Crystal  System  Theory  Remark  Result
Q³ α-cristobalite SiO2(101) surface (4.9 SiOH nm⁻²)  band of the bend of OH bonded to Si (mixed with the Si-O stretch of OH bonded to Si; motion of the slab's own bonds; 2 modes per cell) at the reacting site before the step O-HfI3* + H → O-HfI2* + HI (earlier: HfI4 binds at O-H and loses I as HI), supercell cross-section 1.6 nm²  rev-vdW-DF2  such values missed their lab check in r2SCAN+rVV10; less sure, as it couples to atoms that were held  harmonic freq. (intensity-weighted avg.) 852 1/cm
(10-10) face of beta-Si3N4 carrying 4.5 NH2 sites and 4.5 NH sites per nm²  band of the Si-N stretch of NH2 bonded to Si (2 modes per cell) at the reacting site before the step N-H* + SiMe3(NMe2) → N-SiMe3* + HNMe2, supercell cross-section 1.3 nm²  r2SCAN+rVV10  such values missed their lab check in r2SCAN+rVV10  harmonic freq. (intensity-weighted avg.) 841 1/cm; harmonic wavenumber ν̃ of the deuterated analogue (D instead of H) 806 1/cm
Ru(0001), with a quarter layer of O in hcp hollows (2×2)  band of the antisymmetric Ru-O stretch of O bonded to three Ru and Si (one mode per cell) at the reacting site after the step SiMe3(NMe2) → SiMe3* + NMe2*, 1.0 nm² cell  DFT (PBEsol)  such values missed their lab check in r2SCAN+rVV10; the product may have lower forms  ω_harm 321 1/cm
otherwise clean Si(111)-2×2 with adatoms  band of the Ge-H stretch of GeH bonded to three Si (one mode per cell) at the reacting site before the step H* + H* → H2(g) (at an adatom and the nearest rest atom (Si-H and Ge-H)), 1.5 nm² cell  DFT (PBEsol)  -  ω_harm 2012 1/cm